Simulation summary

Task: estimate the SevenNet-0 (machine-learned potential) result for LuRbSe2 (R-3m, rhombohedral) (remark: without LO-TO splitting).
Answer: ω_max(Γ) 158 1/cm

Q: What does DFT (LDA) give for TiO2(B) (biaxially strained by +3% in the (001) plane) (remark: doubtful)?
A: The hole effective mass mh* harmonically averaged over directions is 4.549 m_0.
In the lab, unstrained TiO2 (anatase, I41/amd) shows a hole mass of 0.8 m_e (298 K).

Task: estimate the DFT (LDA) result for SnZnO2 (P4mm, tetragonal).
Answer: C11 104.0 GPa, C12 95.35 GPa, C13 9.36 GPa, C33 20.46 GPa and C44 -7.71 GPa

Task: estimate the MACE-MPA-0 (machine-learned potential) result for Ta3MnLi2O8 (R3m, rhombohedral).
Answer: minimum optical phonon frequency ω_min at the Γ point (imaginary modes negative) 73.76 1/cm

Q: What does DFT-PBE give for Ca2TiSiO6 (P4/mmm) (-0.5% uniaxial strain along [110])?
A: The conduction-band effective mass is 0.54 m_0.

Q: What does GW (G0W0@LDA) give for WO3 (Pm-3m, cubic) (uniaxial strain ∥ [001]: +1%)?
A: The calculated energy band gap is 1.17 eV.
Measurements on unstrained WO3 (phase not stated) find a band gap of 2.8 eV (indirect, approximate).

Q: What does DFT-PBEsol give for ordered Mg0.5Zn0.5O (P3m1, trigonal) (10 GPa)?
A: The static εr is 6.9.

Q: What does DFT-PBE give for HfZrCN (P3m1)?
A: The E_form is -1.21 eV per atom.

Q: What does optB88-vdW give for LaH2 (Fm-3m) (on the lattice of LuH2) (remark: without LO-TO splitting)?
A: The ω_max(Γ) is 1396 1/cm.

Q: What does DFT-PBEsol give for TaNb2N3 (Cm) (+0.75% uniaxial strain along [010])?
A: The mean atomic volume is 10.7 A^3/atom.

Q: What does EAM (force field) give for NiCo3Fe4 (I4/mmm, tetragonal)?
A: The modulus of rigidity (Hill average) is 61.50 GPa, the Hill Young's modulus EH is 164.9 GPa, the C11 is 302.1 GPa, the C12 is 56.33 GPa, the C13 is 158.8 GPa and the C33 is 199.5 GPa.

Task: estimate the MACE-MPA-0 (machine-learned potential) result for GaAu3Mg3Sb (R3m, rhombohedral).
Answer: minimum optical phonon frequency ω_min at the Γ point (imaginary modes negative) 14.90 1/cm

Task: estimate the GFN1-xTB (tight binding) result for SnSi2 (Cm).
Answer: modulus of rigidity (Hill average) 30.97 GPa and Hill Young's modulus EH 81.64 GPa

Q: What does DFT-PBEsol give for VHfO4 (Cmmm, orthorhombic) (2 GPa)?
A: The net magnetic moment μ is 0.17 μB/atom.

Q: What does DFT-r2SCAN give for ordered W2Si0.5Ge2.5 (Imm2, orthorhombic)?
A: The calculated density is 9.159 g/cm3, the average distance from each atom to its closest neighbor is 2.520 Å, the unit cell dimension a is 2.650 Å, the b is 4.539 Å, the unit-cell parameter c is 33.96 Å and the mean bond length between the W site and its 4 nearest neighbours is 2.565 Å.

Task: estimate the HSEsol result for PtNa2C2 (P-3m1, trigonal).
Answer: calculated direct gap Eg,dir 0.855 eV

Q: What does PET-OMAD-S (machine-learned potential) give for InAl2Sb3 (P3m1) (+1.5% uniaxial strain along [1-100])?
A: The mean atomic volume is 31.1 A^3/atom.

Q: What does MACE-MPA-0 (machine-learned potential) give for Mg2CdZnO4 (P3m1) (P3m1 order with 20% unlike pairs)?
A: The mean atomic volume is 13.3 A^3/atom.

Task: estimate the PET-MAD-S 1.6 (machine-learned potential) result for NiHfSi2 (Pmma, orthorhombic).
Answer: mean atomic volume 14.7 A^3/atom

Task: estimate the DFT (LDA) result for NiPt2Fe (P4/mmm, tetragonal) ([100]–[001] shear strain: +0.75%).
Answer: net magnetic moment μ 1.14 μB/atom

Q: What does SevenNet-0 (machine-learned potential) give for Hf5As5O2 (C2/m)?
A: The B0 is 120 GPa.

Q: What does DFT (LDA) give for rock salt YS?
A: The B0 is 114 GPa.
As measured, YS (Fm-3m) has a bulk modulus of 93 GPa.

Task: estimate the DFT-PBEsol result for Zr4Al2CO (P-31m).
Answer: density of states within about 0.4 eV of the Fermi energy 0.398 states/eV per atom and energy relative to the P-3m1 ordering -43.57 meV per atom

Task: estimate the DFT (LDA) result for Zr2PbBaO6 (Pmm2, orthorhombic) (uniaxial ε_[001] = +3%, ε⊥ = 0) (remark: doubtful).
Answer: average distance from each atom to its closest neighbor 2.150 Å and minimum first-shell coordination distance d_min of Ba 2.818 Å

Q: What does DFT-PBE give for Fe3Ni5Zn2 (P4/mmm) (+1.5% biaxial strain in the (001) plane)?
A: The density of states within about 0.2 eV of the Fermi energy is 0.632 states/eV per atom, the spin polarization near the Fermi level is -42.90 %, the largest local magnetic moment (spin contribution) is 2.708 μB, the strain-induced change in total energy is 2.756 meV per atom and the direction-averaged in-plane stress σip (positive for tension) is 2.727 GPa.

Task: estimate the DFT-PBE result for TiSiC2 (P63mc) (-1.6% biaxial strain in the (11-20) plane).
Answer: calculated direct gap Eg,dir 1.244 eV

Task: estimate the DFT-PBE result for CuSc (Pm-3m, cubic) (in the ScAg lattice).
Answer: average distance from each atom to its closest neighbor 2.976 Å and mean bond length between the Cu site and its 8 nearest neighbours 2.976 Å

Task: estimate the DFT-PBE result for SnVSr2S6 (P-3m1, trigonal) (4.5 GPa).
Answer: net magnetic moment μ 0.10 μB/atom

Q: What does DFT-PBEsol give for HgMoTa2 (Fm-3m, cubic) (remark: without LO-TO splitting)?
A: The ω_max(Γ) is 188 1/cm.

Q: What does DFT-PBEsol give for Zr2CaBaO6 (Amm2, orthorhombic)?
A: The calculated density is 5.286 g/cm3, the average distance from each atom to its closest neighbor is 2.145 Å, the unit cell dimension a is 8.257 Å, the b is 5.833 Å, the unit-cell parameter c is 5.947 Å and the mean bond length between the Zr site and its 6 nearest neighbours is 2.084 Å.

Task: estimate the DFT-r2SCAN result for a 2D sheet of WNbTe4 (in-plane εxx = εyy = +1%) (remark: without LO-TO splitting).
Answer: ω_max(Γ) 257 1/cm

Task: estimate the rev-vdW-DF2 result for Sc2Ge2Te5 (P-3m1) (+0.8% biaxial strain in the (0001) plane).
Answer: mean atomic volume 28.8 A^3/atom